We ran transition-state theory on rev-vdW-DF2//r2SCAN+rVV10 on the reaction O-[C5H15N2Si]* + MoCl5 → O-MoCl4* + [C5H15N2Si]Cl at a full inhibitor layer of tris(dimethylamino)(methyl)silane (bound by SiMe(NMe2)3 + H* → SiC5H15N2* + C2H7N; 1.4 per nm²), less one molecule per cell, on amorphous SiO$_{2}$ with 4.1×10¹⁴ OH/cm² (1.45 nm² cell, gas at 10 Pa) (remark: not checked against measurements; one patch of a glass that a learned potential made; the slab has a lower form; with estimated vibrations) and found that its common logarithm of the forward reaction rate coefficient (per second, from the adsorbed state) at 400 °C is -9.2.
We ran transition-state theory on rev-vdW-DF2//r2SCAN+rVV10 on the reaction SiH4 → SiH3* + H* on amorphous HfO$_{2}$ with 6.7×10¹⁴ OH/cm² (1.19 nm² cell, gas at 10 Pa) (remark: this method missed its lab check on sticking probabilities; a higher saddle may lie on the way; one patch of a glass that a learned potential made; other bonds change too; the saddle covers only part of the step; with estimated vibrations) and found that its common logarithm of the forward reaction rate coefficient (per second, from the adsorbed state) at 250 °C is 4.1.
We ran transition-state theory on optB88-vdW//r2SCAN+rVV10 on the reaction O-[C5H13O2Si]* + HfCl4 → O-HfCl3* + [C5H13O2Si]Cl* at a full inhibitor layer of trimethoxy(propyl)silane (bound by Si(nPr)(OMe)3 + H* → SiC5H13O2* + CH4O; 2.0 per nm²), less one molecule per cell, on amorphous TiO$_{2}$ with 4.1×10¹⁴ OH/cm² (1.46 nm² cell, gas at 10 Pa) (remark: not checked against measurements; one patch of a glass that a learned potential made; with estimated vibrations) and found that its common logarithm of the forward reaction rate coefficient (per second, from the adsorbed state) at 250 °C is -0.4.
We ran transition-state theory on optB88-vdW//r2SCAN+rVV10 on the reaction Mo(CO)6 → Mo(CO)5* + CO at a full inhibitor layer of butyltrihydroxysilane (bound by Si(nBu)(OH)3 + NH2* → SiC4H11O3* + NH3; 3.4 per nm²), less one molecule per cell, on amorphous Si3N4 with 4.3 NH2 and 4.3 NH per nm² (1.16 nm² cell, gas at 10 Pa) (remark: not checked against measurements; from a constrained structure, not a true saddle; its edge-sharing tetrahedra may be unusually reactive; one patch of a glass that a learned potential made; the reference layer relaxed to a lower form; the slab has a lower form; with estimated vibrations) and found that its common logarithm of the forward reaction rate coefficient (per second, from the adsorbed state) at 250 °C is -3.4.
We ran transition-state theory on HSE06-D3(BJ)//r2SCAN+rVV10 on the reaction MoCl5 → MoCl4* + Cl* at a full inhibitor layer of benzotriazole (bound by benzotriazole + OH* → C6H4N3* + H2O; 3.6 per nm²) on amorphous Al2O3 with 7.2 OH per nm² (1.11 nm² cell, gas at 10 Pa) (remark: not checked against measurements; a structure isn't fully relaxed; from a constrained structure, not a true saddle; one patch of a glass that a learned potential made; the slab has a lower form; the top may be a constrained point on the way into the layer; with estimated vibrations) and found that its common logarithm of the forward reaction rate coefficient (per second, from the adsorbed state) at 400 °C is -17.0.
We ran transition-state theory on ωB97M-V//r2SCAN+rVV10 on the reaction O-H* + Ru(EtCp)2 → O-Ru(EtCp)* + EtCpH (Ru(EtCp)2 = bis(ethylcyclopentadienyl)ruthenium) at a full inhibitor layer of (dimethylamino)trimethylsilane (bound by SiMe3(NMe2) + H* → SiC3H9* + C2H7N; 3.9 per nm²) on amorphous Ta2O5 with 4.7 OH per nm² (1.27 nm² cell, gas at 10 Pa) (remark: not checked against measurements; crowded by its periodic images; from a constrained structure, not a true saddle; one patch of a glass that a learned potential made; the slab has a lower form; with estimated vibrations) and found that its common logarithm of the forward reaction rate coefficient (per second, from the adsorbed state) at 250 °C is -54.3.
We ran transition-state theory on rev-vdW-DF2//r2SCAN+rVV10 on the reaction Ge-H* + aniline → Ge-NHPh* + H2 on Si$_{0.5}$Ge$_{0.5}$(100)-(2×1):H (1 H per dimer atom) (1.22 nm² cell, gas at 10 Pa) (remark: this method missed its lab check on sticking probabilities; from a constrained structure, not a true saddle; one random arrangement of the alloy; with estimated vibrations) and found that its common logarithm of the forward reaction rate coefficient (per second, from the adsorbed state) at 250 °C is -6.4.
We ran transition-state theory on optB88-vdW//r2SCAN+rVV10 on the reaction MoO2Cl2 → MoO2Cl2* (between the inhibitors) at a full inhibitor layer of ethanol (bound by EtOH → C2H5O* + ½ H2; 5.7 per nm²), less one molecule per cell, on bare Ru(0001) (1.57 nm² cell, gas at 10 Pa) (remark: not checked against measurements; from a constrained structure, not a true saddle; the adsorbed precursor is ionized, so this holds only at about one per cell; the inhibitors move aside, over an unknown barrier; the top may be a constrained point on the way into the layer; with estimated vibrations) and found that its common logarithm of the forward reaction rate coefficient (per second, from the adsorbed state) at 400 °C is 12.2.
When the reaction BuSH → C4H9S* + H* (by C-H scission; BuSH = butanethiol) on clean Mo(110) (1.12 nm² cell, gas at 10 Pa) is calculated with transition-state theory on optB88-vdW//r2SCAN+rVV10 (remark: r2SCAN+rVV10 missed its lab check on sticking probabilities; with estimated vibrations), the common logarithm of the forward reaction rate coefficient (per second, from the adsorbed state) at 250 °C is 6.0.
When the reaction Ta(NMe2)5 → C10H29N5Ta* + H* (by C-H scission; Ta(NMe2)5 = pentakis(dimethylamido)tantalum) at a full inhibitor layer of butanethiol (bound by BuSH → C4H9S* + ½ H2; 6.1 per nm²) on clean Cu(111) (1.48 nm² cell, gas at 10 Pa) is calculated with transition-state theory on optB88-vdW//r2SCAN+rVV10 (remark: not checked against measurements; a surface atom is drawn up, over an unknown barrier; from a constrained structure, not a true saddle; with estimated vibrations), the common logarithm of the forward reaction rate coefficient (per second, from the adsorbed state) at 250 °C is -31.2.
We ran transition-state theory on optB88-vdW//r2SCAN+rVV10 on the reaction HfCp(OMe)3 → C8H13HfO3* + H* (by C-H scission, with the H going to the surface's N; HfCp(OMe)3 = (cyclopentadienyl)trimethoxohafnium) on bare TiN(100) slab (1.16 nm² cell, gas at 10 Pa) (remark: r2SCAN+rVV10 missed its lab check on sticking probabilities; crowded by its periodic images) and found that its common logarithm of the forward reaction rate coefficient (per second, from the adsorbed state) at 250 °C is 1.4.
When the reaction Mo(NtBu)2(NMe2)2 → Mo(NtBu)(NMe2)2* + NtBu* (Mo(NtBu)2(NMe2)2 = bis(tert-butylimido)bis(dimethylamido)molybdenum) at a full inhibitor layer of bis(dimethylamino)dimethylsilane (bound by SiMe2(NMe2)2 → SiC4H12N* + C2H6N*; 1.3 per nm²) on clean W(110) (1.48 nm² cell, gas at 10 Pa) is calculated with transition-state theory on optB88-vdW//r2SCAN+rVV10 (remark: not checked against measurements; from a constrained structure, not a true saddle; the inhibitors move aside, over an unknown barrier; with estimated vibrations), the common logarithm of the forward reaction rate coefficient (per second, from the adsorbed state) at 250 °C is -42.8.
When the reaction Mo(NMe2)4 → Mo(NMe2)3* + NMe2* (Mo(NMe2)4 = tetrakis(dimethylamido)molybdenum) on clean C54-TiSi$_{2}$(001) surface (1.57 nm² cell, gas at 10 Pa) is calculated with transition-state theory on optB88-vdW//r2SCAN+rVV10 (remark: r2SCAN+rVV10 missed its lab check on sticking probabilities; its electronic state is in doubt; other bonds change too; the slab has a lower form; with estimated vibrations), the common logarithm of the forward reaction rate coefficient (per second, from the adsorbed state) at 250 °C is 7.2.
When the reaction O-H* + Ru(tmm)(CO)3 → O-Ru(CO)3(tmm·H)* (Ru(tmm)(CO)3 = tricarbonyl(trimethylenemethane)ruthenium) at a full inhibitor layer of acetic acid (bound by AcOH + OH* → C2H3O2* + H2O; 4.5 per nm²), less one molecule per cell, on hydroxylated m-ZrO$_{2}$(-111) with 4.5 × 10¹⁴ bridging OH/cm² (1.33 nm² cell, gas at 10 Pa) is calculated with transition-state theory on ωB97M-V//r2SCAN+rVV10 (remark: not checked against measurements; with estimated vibrations), the common logarithm of the forward reaction rate coefficient (per second, from the adsorbed state) at 250 °C is -6.6.
When the reaction HfCl4 → HfCl3* + Cl* at a full inhibitor layer of butylphosphonic acid (bound by BuPO3H2 + OH* → PC4H10O3* + H2O; 5.6 per nm²) on Cu$_{2}$O(100) model of the Cu native oxide, with 5.6 bridging OH sites per nm² (1.43 nm² cell, gas at 10 Pa) is calculated with transition-state theory on rev-vdW-DF2//r2SCAN+rVV10 (remark: not checked against measurements; a surface atom is drawn up, over an unknown barrier; from a constrained structure, not a true saddle; with estimated vibrations), the common logarithm of the forward reaction rate coefficient (per second, from the adsorbed state) at 250 °C is -46.8.